Calculations on α-La2S3 with DFT (r2SCAN) yield an E_form of -2.52 eV atom⁻¹. In the lab, it shows a formation enthalpy of -1184.1 kJ/mol (rhomb, 298 K).
Calculations on orthorhombic B4HoRe [Pbam, orthorhombic] with DFT (r2SCAN) yield an E_form of -0.67 eV atom⁻¹.
Calculations on monoclinic Fe2O4Ti [C2/m, monoclinic] with r²SCAN+U yield an E_form of -2.25 eV atom⁻¹. Measurements on Fe2O4Ti (ulvöspinel, Fd-3m) find a formation enthalpy of -1493.8 kJ/mol (298.15 K).
Calculations on triclinic BiLuMg2O6 [P-1, triclinic] with DFT (r2SCAN) yield an E_form of -2.45 eV atom⁻¹.
With r²SCAN+rVV10, we obtain for NaLiBi2Se4 [P2/m] an E_form of -0.83 eV atom⁻¹.
Calculations on orthorhombic AuNa3 [Cmcm, orthorhombic] with r²SCAN+rVV10 yield an E_form of -0.15 eV atom⁻¹.
Calculations on trigonal Hf2N7Sc6 [P-3m1, trigonal] with DFT (PBEsol) yield an E_form of -1.93 eV atom⁻¹.
With DFT (r2SCAN), we obtain for ZrIrSb [F-43m] an E_form of -1.11 eV atom⁻¹.